GGA-PBEsol predicts that Mg₄GeSe₄S (space group #8) has a static εr of 58.9.
GGA-PBEsol gives wurtzite MgTe a static εr of 8.0. In experiments on it, the static permittivity is 6.1 (β, wurtzite).
r²SCAN predicts that Li₂MgSnSe₃S (space group #1) has a static εr of 7.2.
GGA-PBEsol gives ZnTiO₃ (space group #36) a static εr of 118.5. As measured, ZnTiO3 (ilmenite, R-3) has a static permittivity of 19 (ceramic, microwave, 10 GHz).